glassy InGaZnO4, O atom (bonded to 3 In and 1 Ga; 2.70 Å from the defect) at interstitial H (charge -1; as a hydroxyl; nearest metals Ga at 2.3 Å, Ga at 2.4 Å, Ga at 2.7 Å, Zn at 2.7 Å and Zn at 2.7 Å) by LAK on r²SCAN geometries (remark: such values missed their lab check; a learned potential made the glass; the structure isn't a minimum in HSE06; it may ionize in a larger cell; metals trap two of the electrons, and in HSE06 such forms are almost never as stable as charge +1; includes a lasting rearrangement of the glass) => quadrupole coupling C_Q of ¹⁷O -1.91 MHz